{"formula": "Zr4Ru", "sg": "I4/m", "case": "neutral Ru vacancy, 25-atom cell, Ru-rich", "xc": "N12", "remark": "doubtful: it includes the strain energy of another functional's geometry", "defect formation enthalpy ΔHf [eV]": 2.18}
{"formula": "GaSi3C3N", "sg": "Pm, #6", "case": "V_C[0] (site 3 of 3), 32-atom supercell, referenced to the pure elements", "xc": "r2SCAN", "defect formation enthalpy ΔHf [eV]": 5.32}